Calculated properties

Crystal & Space group & Method & Remark & Mixing enthalpy with respect to R3 CaMgP$_2$Se$_6$ and R3 CaMgP$_2$Te$_6$ [meV per atom] \\
\hline
MgCaP$_2$Te$_3$Se$_3$ & P1, no. 1 & LDA & doubtful: it includes the strain energy of another functional's geometry & 7.566 \\